formula, symmetry, system, theory, remark, result
PaB2C, I41/amd, -, r²SCAN, -, cell volume per atom 11.4 Å³/atom
Rb4Nb19O49, Immm, -, r²SCAN, the magnetic order is undecided, total magnetic moment per atom 0.01 μB per atom
NiIr2O6, P321, (21-31) facet, r²SCAN, -, surface energy σ 1.75 J/m²
Zn15SnS16, I-43m, -, r2SCANh, -, total magnetic moment per atom 0.00 μB per atom
Fr2SrF4, Pbam, (210) facet, r2SCAN+rVV10, -, surface energy σ 0.37 J/m²
CsHf3N4, P63/mmc, -, r²SCAN, -, cell volume per atom 14.3 Å³/atom
Cs2ZnInBi2, P-4m2, -, r2SCAN+rVV10, -, compression modulus 20 GPa
NdB3C3, R-3c, -, r²SCAN, -, E_form -0.29 eV/atom